Calculated properties

compound; symmetry; method; electronic DOS at the Fermi energy [per eV per atom]
Pa3Cu2Si4; C2/m; r2SCAN; 0.83